Simulation summary

At the HISS level, a defect pair of a W-for-Hf substitution and an interstitial H atom in monoclinic HfO2 (total magnetic moment 2 μB for q = -1 and 1 μB for q = -2, metastable configuration at q = -1) (remark: such values missed their lab check) shows a relaxation energy (charge -1, from the geometry of charge -2) of 1.74 eV, a Huang Rhys factor (charge -1, from the geometry of charge -2) of 69, an effective phonon energy (charge -1, along the -1/-2 configuration coordinate) of 22 meV, a relaxation energy (charge -2, from the geometry of charge -1) of 1.18 eV, a Huang Rhys factor (charge -2, from the geometry of charge -1) of 44 and an effective phonon energy (charge -2, along the -1/-2 configuration coordinate) of 22 meV. According to r2SCAN, AlAs (space group F-43m, cubic) (under [211] uniaxial tensile stress) has a true tensile stress (at 15% tensile strain) of 14.4 GPa, a true tensile stress (at 17.5% tensile strain) of 15.4 GPa, a true tensile stress (at 20% tensile strain) of 15.7 GPa and a true tensile stress (at 22.5% tensile strain) of 15.2 GPa. According to rev-vdW-DF2, the reaction RhCl3* + Si* → RhCl2* + SiCl* on Si-terminated MnP-type RhSi(011) (axes b < a < c) precovered with 12.6 Si per nm² (lateral cell area: 1.58 nm²) (remark: this method missed its lab check on clean surfaces' barriers; the surface itself rearranges; the layer rearranges into a higher form than its reference, and a lower one may exist; it may split as it lands; the barrier may be too high, as the path starts above the reactants' lowest state; the search may have missed a lower arrangement of the layer; further bonds break past the saddle) has an activation barrier from the separately adsorbed reactants of 2.16 eV. At the r2SCAN level, an added C atom (bonded to 5 Ti at 2.08 to 2.17 Å; in the electrode's outer plane) at C on N's site (in the electrode's outer plane) in a stack of monoclinic ZrO2(010) between TiN(001) electrodes with 5.5 more O per nm² (remark: one small model of the interface) shows a Bader charge of C (ground state) of -1.71 e.